According to DFT (PBEsol), ZrCo₆Ge₃Si₃ (space group #187) has a density of states within about 0.4 eV of the Fermi energy of 0.679 states/eV per atom.

At the DFT (PBEsol) level, Hf₃ZrMo₈ (space group #160) shows a density of states within about 0.4 eV of the Fermi energy of 0.593 states/eV per atom.

At the DFT (PBE) level, LaNi2Zn (space group P63/mmc) (+3% biaxial strain in the (10-10) plane, other dimensions held) shows a density of states within about 0.4 eV of the Fermi energy of 0.714 states/eV per atom, an E(ε) − E(0) of 17.86 meV/atom and a direction-averaged in-plane stress σip (positive for tension) of 5.530 GPa.

At the DFT (PBEsol) level, Hf4W2SiGeO16 (space group P-4m2) shows a density of states within about 0.4 eV of the Fermi energy of 0.397 states/eV per atom.

According to WC, BaMnZn₂ (space group #123) (no spin) has a density of states within about 0.4 eV of the Fermi energy of 1.581 states/eV per atom.

At the DFT (PBE) level, MnAu (space group #12) (-1.5% biaxial strain in the (100) plane, other dimensions held) shows a density of states within about 0.4 eV of the Fermi energy of 0.767 states/eV per atom and a largest on-site spin moment of 3.558 Bohr magnetons. Experimentally, unstrained MnAu (distorted CsCl type, P4/mmm) has an ordered moment of 3.5 μB (for Mn).

At the r2SCAN meta-GGA level, HfNb₇N₈ (space group #65) shows a density of states within about 0.4 eV of the Fermi energy of 0.416 states/eV per atom.

At the PBE+D3(BJ) level, W2MoReSe8 (space group P3m1) (-2.25% biaxial strain in the (10-10) plane) shows a density of states within about 0.4 eV of the Fermi energy of 0.248 states/eV per atom, a largest on-site spin moment of 0.003 Bohr magnetons, an E(ε) − E(0) of 9.514 meV/atom and a direction-averaged in-plane stress σip (positive for tension) of -3.518 GPa.